Simulation summary

| crystal | case | theory | remark | result |
|---|---|---|---|---|
| freestanding (110)-oriented monoclinic HfO2 (P21/c) thin film with a thickness of 8 cation layers | in-plane lattice relaxed, with areas as cut, bare | one-shot HSE06 on r2SCAN+rVV10 orbitals and geometries | not checked against measurements; the k-mesh can miss a band edge | mean ionization potential (IP) of the top and bottom surfaces 6.92 eV; EA (average of both surfaces) 1.49 eV; computed E_gap (counting any surface states) 5.43 eV |
| freestanding (101)-oriented ZrO2 thin film 4 cation layers thick, cut from the ferroelectric orthorhombic Pca2_1 phase | polar axis c, with 1 × (OH⁻ added on the positive face and H⁺ added on the negative face) per 37 Å² cell | one-shot HSE06 on r2SCAN+rVV10 orbitals and geometries | not checked against measurements; sensitive to the arrangement of H; the k-mesh can miss a band edge | surface ionization energy at the positive end of the polarization 6.89 eV; IE of the P⁻ face 7.09 eV; electron affinity (positive polarization face) 1.57 eV; EA of the negatively polarized surface 1.76 eV; computed E_gap (counting any surface states) 5.32 eV |